When a slab model of the tetragonal Hf0.5Zr0.5O2 (001) surface (P42/nmc, free-standing, 6 cation layers) (4 H2O adsorbed on each side of the slab per 26 Å² cell, Hf and Zr on alternating planes, indexed to a 3.6 × 3.6 × 5.2 Å bulk cell) is calculated with HSE06 on r2SCAN+rVV10 geometries (remark: not checked against measurements; the film left that phase as it relaxed, and what it became depends on the search; some molecules are loosely bound and turn easily; sensitive to the arrangement of H; the k-mesh can miss a band edge), the ionisation energy (mean of both faces) is 8.04 eV, the electron affinity (mean of both faces) is 2.21 eV and the theoretical band gap (counting any surface states) is 5.82 eV.
When a freestanding HfO2 membrane with (010) faces and 6 cation layers, derived from the monoclinic P21/c polymorph (double-sided H2O adsorption, 2 per side per 26 Å² cell) is calculated with one-shot HSE06 on r2SCAN+rVV10 orbitals and geometries (remark: not checked against measurements; sensitive to the arrangement of H; the k-mesh can miss a band edge), the ionisation energy (mean of both faces) is 6.78 eV, the electron affinity (mean of both faces) is 0.86 eV and the theoretical band gap (counting any surface states) is 5.91 eV.
We ran r2SCAN+rVV10 on a freestanding ZrO2 membrane with (-111) faces and 8 cation layers, derived from the monoclinic P21/c polymorph (clean slab) (remark: not checked against measurements; the k-mesh can miss a band edge) and found that its ionisation energy (mean of both faces) is 6.85 eV, its electron affinity (mean of both faces) is 2.99 eV and its theoretical band gap (counting any surface states) is 3.86 eV.